{"compound": "monoclinic ordered Sn₀.₄Si₀.₁Ge₀.₅", "space_group": "No. 8", "system": "substitutional In on the Sn site (site 2 of 4), sublattice concentration 1/12", "method": "DFT-PBEsol", "density of states within about 0.4 eV of the Fermi level [states/eV per atom]": 0.131}
{"compound": "monteponite (cadmium oxide)", "system": "substitutional Na on the Cd site, with 6.25% sodium", "method": "DFT-r2SCAN", "density of states within about 0.4 eV of the Fermi level [states/eV per atom]": 0.449}